{"compound": "Ca(N3)2", "space_group": "No. 70", "method": "B3LYP", "magnetic moment [μ_B/atom]": 0.00}
{"compound": "TaMoTe4", "space_group": "No. 31", "method": "r2SCAN+rVV10", "a-axis plasma frequency [eV]": 3.16, "intraband plasma frequency for b-axis polarisation [eV]": 1.92, "c-axis plasma frequency [eV]": 1.28, "maximum plasma frequency over all directions [eV]": 3.16}
{"compound": "Sc3TeI7", "space_group": "No. 156", "method": "at 0 K, r2SCAN+rVV10", "max. clamped EO coefficient rij [pm/V]": 0.92, "maximum n³r (clamped) [pm/V]": 11.4, "clamped n³r/ε in the optimal direction (ε parallel to the applied field) [pm/V]": 1.33}
{"compound": "RbIF4", "space_group": "No. 140", "method": "G₀W₀@r2SCAN", "calculated lowest direct QP bandgap (G0W0, before subtracting the exciton binding energy) [eV]": 7.10}
{"compound": "wurtzite-stannite Cu2ZnSiSe4", "method": "r2SCAN meta-GGA", "electronic contribution to the dielectric constant from r2SCAN": 8.00}
{"compound": "SrPdSnSb", "space_group": "Cmcm", "system": "(010) surface", "method": "r2SCAN+rVV10", "γ_surf [J/m2]": 0.79}
{"compound": "Sr2CuGa3", "space_group": "No. 69", "system": "(111)-oriented surface", "method": "r2SCAN meta-GGA", "γ_surf [J/m2]": 0.71}
{"compound": "η2-CuAl", "method": "r2SCAN meta-GGA", "E_form [eV per atom]": -0.24, "experimental value": "formation enthalpy -39.9 kJ/mol (η2)"}
{"compound": "Fe14CoGa", "space_group": "No. 65", "system": "wavelength: 633, thickness: 10", "method": "r2SCAN meta-GGA", "lowest plasma energy ħω_p over all polarisations [eV]": 4.83, "Ep,mid/Ep,max of the three principal plasma energies": 0.94, "reflectance (633 nm) [%]": 55, "plasmonic FOM (−Re ε/Im ε) at 633 nm": 0.16, "L*": 78, "redness (a*)": 1}
{"compound": "AuAlTe2", "space_group": "I-42d", "method": "HSE06 hybrid DFT", "min[E_CB2(k) − E_CB1(k)] for k near the CBM (HSE06, up to 5 eV) [eV]": 1.07}
{"compound": "NiAuGa4", "space_group": "No. 123", "method": "r2SCAN meta-GGA", "E_form [eV per atom]": -0.29}
{"compound": "LaPdCuSi2", "space_group": "No. 119", "method": "r2SCAN meta-GGA", "G [GPa]": 65, "E [GPa]": 166}